DFT results

revPBE gives cobalt monosilicide (P6₃/mmc, no. 194) (remark: doubtful: it includes the strain energy of another functional's geometry) an energy relative to the P213 phase of 674.3 meV per atom.